1. amorphous In-Ga oxide (In:Ga = 1:2), O atom (bonded to 2 In and 2 Ga; to 1 In and 2 Ga without the defect; 2.87 Å from the defect) at interstitial H (charge -1; as a hydroxyl; nearest metals Ga at 2.3 Å, In at 2.5 Å, In at 2.5 Å, In at 2.8 Å and Ga at 3.1 Å): HSE06 on r2SCAN geometries (remark: such values missed their lab check; a learned potential made the glass; metals trap two of the electrons, and in HSE06 such forms are almost never as stable as charge +1; includes a lasting rearrangement of the glass) ¹⁷O quadrupolar coupling constant C_Q -2.47 MHz
2. transition state of the gas-phase oxidative addition MoHCp(CO)2 + H2O → MoH2Cp(OH)(CO)2, singlet-state reaction: ωB97X-D3(BJ) abs(ν_imag) 1240 cm-1, Hirshfeld group charge Q of the atoms originating from the first reactant 0.18 e
3. fluorinated monoclinic ZrO2(-111), with 18.0 F per nm², reaction Zr(CH3)* + 3 F* → Zr vacancy + ZrF3(CH3)(g) at a top Zr atom (originally bonded to 6 F; already out on the surface, 6.4 Å from its lattice site), in a rebuilt form of the surface, 1.33 nm² cell: HSE06-D3(BJ)//r2SCAN+rVV10 (remark: not checked against measurements; includes a rearrangement of the surface; the surface has many rebuilt forms, and lower ones may exist; the surface is metastable, as it has a lower form) energy cost of releasing the etch product from the surface into the gas phase 2.20 eV
4. MgZnO₂, Pmc2₁ phase, with 6.25% of Zn replaced by Sn (1.3 × 10^21 cm^-3), ordered alloy supercell, periodic charge-neutral doping, pristine r2SCAN lattice constants, SOC not included: r2SCAN (remark: not checked against measurements) valence-band shift ΔEv relative to the undoped crystal, aligned at the host cores -0.022 eV, spectral weight retained by the valence band edge 87 %, percentage contribution of tin to the valence band maximum (VBM) 0.0 %
5. cubic yttrium oxide, Bi replacing Y (BiY), charge -1, spin 1/2, on the Y site with 6 O at a mean 2.28 Å, about C3 symmetry, nucleus: O with 4 Y at 2.25 to 2.33 Å, 4.44 Å from the atom with the most spin, mean of 3 alike: PBEsol on HSE06 geometries (remark: this charge is never the stable one) ¹⁷O isotropic hyperfine coupling constant -1.15 MHz, ¹⁷O dipolar hyperfine coupling T (A∥ = a_iso + 2T) -0.24 MHz, nuclear quadrupole coupling constant of ¹⁷O -0.78 MHz, integrated spin magnetization in the atom's Voronoi volume 0.003 electrons
6. vanadium nitride [P6̄m2], Pt diffusion via vacancies, substituting for V, as a complex with a vacant V site: RPBE on r2SCAN geometries (remark: not checked against measurements; a structure wasn't relaxed in its final electronic state; activation energies built on it missed their lab check) in-plane migration barrier, (001) plane 2.99 eV, Em (3D), upper bound 2.99 eV, E_saddle,max (solute hops) − E_min (solute–vacancy pair) 2.77 eV
7. Ru(0001) surface with a (2×2) overlayer of O in hcp hollows at 0.25 ML coverage, band of the antisymmetric Ru-O stretch of O bonded to four Ru (the higher in wavenumber of 2 such; one mode per cell) at the reacting site after the step RuCp2 → Ru(C5H5)* + C5H5*, 1.0 nm² per periodic cell: r2SCAN+rVV10 (remark: not checked against measurements; the product may have lower forms) per-cell infrared absorption intensity for light polarized normal to the surface 0.1 km/mol
8. diamond(111), with one H on each top C atom, surface C atom (bonded to 3 C, and to Si of the adsorbate; 0.1 Å above the adsorbate-free surface's top heavy atom) beside the adsorbed product of the step C-H* + SiMe3(NMe2) → C-SiMe3* + HNMe2, θ = 1.14 nm⁻²: r2SCAN on r2SCAN+rVV10 geometries (remark: the product may have lower forms) ground-state q_Bader(C) -0.60 e, Bader charge of C with the core hole (hole charge included) -1.22 e
9. amorphous oxide of Ga and Zn in the atomic ratio 1:2, O atom (bonded to 2 Ga and 1 Zn; 3.37 Å from the defect) at interstitial H (charge +1; as a hydroxyl; nearest metals Zn at 2.3 Å, Zn at 2.4 Å, Ga at 2.5 Å, Zn at 2.8 Å and Zn at 3.0 Å): LAK on r2SCAN geometries (remark: such values missed their lab check; a learned potential made the glass) ¹⁷O quadrupolar coupling constant C_Q 5.11 MHz
10. β-Si₃N₄(0001) bearing 6.0 NH₂ groups and 6.0 NH groups per nm², reaction N-AlCl2* + NH3 + NH3 → N-AlCl(NH2)* + NH3·HCl (co-reactant's ligand exchange; following N-H* + AlCl3 → N-AlCl2* + HCl; the grafted Al is bonded to one N and two NH2 of the surface), in-plane supercell area 1.50 nm²: HSE06-D3(BJ)//r2SCAN+rVV10 (remark: r2SCAN+rVV10 missed its lab check on barriers; other bonds change too; the saddle covers only part of the step) Ea (relative to an intermediate) 0.62 eV, TS energy vs. separated reactants -0.42 eV, activation energy of the reverse reaction starting from an intermediate 0.71 eV
11. Al₃Ni₂ [P3̄m1], C interstitial (Cᵢ), in equilibrium with CH₄ and H₂ at 1 bar each, compound phases excluded: r2SCAN+rVV10 on rescaled r2SCAN geometries (remark: not checked against measurements) common logarithm of the equilibrium C-to-host atom ratio in solid solution at 400 °C -22.2, common logarithm of the equilibrium C-to-host atom ratio in solid solution at 800 °C -11.5
12. lone Na ad-atom on Hf(0001): r2SCAN+rVV10 (remark: this method missed its lab check on metal adatoms; the slab's magnetism may be an artefact) adatom binding energy relative to the free atom (negative = bound) -2.087 eV
13. amorphous phase of In-Ga-Zn-O with 2:1:1 cation stoichiometry, nearest metal to an H on metal at an O vacancy holding one H (charge +1): HSE06 ΔSCF on r2SCAN geometries (remark: not checked against measurements; a learned potential made the glass; without the cell's charged background, about 0.2 eV higher per unit of positive charge; some sites include a lasting rearrangement of the glass) average In 3d binding energy shift for 9 sites occupied by In, with respect to the In average in the defect-free film 0.14 eV, lowest shift in In 3d core-electron binding energy (ΔCEBE) among 9 indium sites, measured from the indium mean in the defect-free film -0.27 eV, In 3d BE shift vs. the defect-free film's In mean (highest of 9 sites occupied by In) 0.37 eV, average In 3d binding energy of the 6 sites bonded to 4 O and 1 H minus the average for In in the defect-free film 0.18 eV, average In 3d binding energy of the 3 sites bonded to 5 O and 1 H minus the average for In in the defect-free film 0.06 eV, average Zn 2p binding energy shift for 7 sites occupied by Zn, with respect to the Zn average in the defect-free film 0.43 eV
14. wurtzite gallium nitride [P6₃mc], N-B pair (Nᵢ–B_Ga), charge +3, Cs symmetry, local vibrational mode: the 3rd highest of 13: RPBE at r2SCAN's lattice harmonic vibrational wavenumber 1132 cm-1
15. reactant complex of the gas-phase abstraction Si(CH3)3(N(CH3)2) + O → Si(CH3)3(N(CH2)(CH3)) + OH, on the triplet surface: PW6B95-D3(BJ)//ωB97X-D3(BJ) (remark: not checked against measurements) H(298 K) − ΣH(free reactants, 298 K) -40.6 kJ mol⁻¹
16. interstitial Y in amorphous Ta₅₀N₃₂O₁₈, relaxation started from the biggest holes in the network, averaged over sites: PBEsol on r2SCAN geometries (remark: the same calculation in r2SCAN missed its lab check; a learned potential made the glass; other atoms move most in some hops; single hops understate the barrier to diffusion) lowest hopping barrier (single jump) 1.86 eV, insertion energy at the transition state of the easiest hop, with respect to bulk Y -0.65 eV